Calculated properties

According to r2SCAN, harmonic, MgAl6O10 in Cm has a lowest optical phonon at Γ (negative if imaginary) by r2SCAN of 70 cm⁻¹, a highest phonon at Γ without the LO shift by r2SCAN of 923 cm⁻¹, a lowest phonon among the waves that double the cell (negative if imaginary) by r2SCAN of 35 cm⁻¹, a most imaginary phonon (negative, or 0 if there is none) by r2SCAN of 0 cm⁻¹, a top of the phonon spectrum by r2SCAN of 925 cm⁻¹ and a mean phonon frequency by r2SCAN of 488 cm⁻¹.
According to r2SCAN, MgNiSi2 in Cmcm has a magnetic moment of 0.00 μB per atom.